Computed values

formula & theory & result \\
\hline
MoO₂(101̄) [P2₁/c] grown on SnSe(100) [Pnma], coincidence cell 2 & r²SCAN+rVV10 & closest atomic contact across the interface 2.68 angstrom; interface dipole barrier 1.33 eV \\
NiTe₂(0001) [P3̄m1] grown on BN(0001) [P6₃/mmc] & r²SCAN+rVV10 & closest atomic contact across the interface 3.60 angstrom; interface dipole barrier 0.329 eV \\
P6422 TaSi2(0001) on P42/ncm AuI(001) & r²SCAN+rVV10 & closest atomic contact across the interface 2.78 angstrom; interface dipole barrier -0.173 eV \\
Pm-3m Fe4N(111) on Fm-3m K2Se(111) & r²SCAN+rVV10 & closest atomic contact across the interface 2.60 angstrom; interface dipole barrier 3.62 eV \\
Al(100) [Fm3̄m] grown on Y₂Si₂O₇(110) [C2/m] & r²SCAN+rVV10 & closest atomic contact across the interface 1.89 angstrom; interface dipole barrier 1.49 eV \\
P63/mmc Hf(0001) on Fd-3m C(110), fit 4 & r²SCAN+rVV10 & closest atomic contact across the interface 2.11 angstrom \\
NdMg₂(111) [Fd3̄m] grown on BAs(111)A [F4̄3m], coincidence cell 3 & r²SCAN+rVV10 & closest atomic contact across the interface 2.54 angstrom; interface dipole barrier -0.615 eV \\
Cu(111) [Fm3̄m] grown on C(111) [Fd3̄m] & r²SCAN+rVV10 & closest atomic contact across the interface 2.03 angstrom \\
P4/nmm LaOCl(001) on Pn-3m Cu2O(110) & r²SCAN+rVV10 & closest atomic contact across the interface 2.20 angstrom; interface dipole barrier -0.904 eV \\
Ag(110) [Fm3̄m] grown on GaF₃(101̄4) [R3̄c] & r²SCAN+rVV10 & closest atomic contact across the interface 2.45 angstrom; interface dipole barrier -1.91 eV \\
Ag(100) [Fm3̄m] grown on SnO₂(110) [P4₂/mnm] & r²SCAN+rVV10 & closest atomic contact across the interface 2.15 angstrom; interface dipole barrier -1.73 eV \\
Nb₃Al₂C(110) [P4₁32] grown on HgF₂(110) [Fm3̄m] & r²SCAN+rVV10 & closest atomic contact across the interface 1.72 angstrom; interface dipole barrier -1.54 eV \\
MoSi₂(001) [I4/mmm] grown on K₂Te(110) [Fm3̄m] & r²SCAN+rVV10 & closest atomic contact across the interface 2.75 angstrom; interface dipole barrier 1.93 eV \\
NbAs(001) [I4₁md] grown on CdO(100) [Fm3̄m] & r²SCAN+rVV10 & closest atomic contact across the interface 2.13 angstrom; interface dipole barrier 0.728 eV \\
TaIr₃(100) [Pm3̄m] grown on ZnTe(100) [F4̄3m] & r²SCAN+rVV10 & closest atomic contact across the interface 2.51 angstrom; interface dipole barrier -0.825 eV \\
Pnma TiSi(001) on P63mc MgTe(11-20) & r²SCAN+rVV10 & closest atomic contact across the interface 2.57 angstrom; interface dipole barrier -0.320 eV \\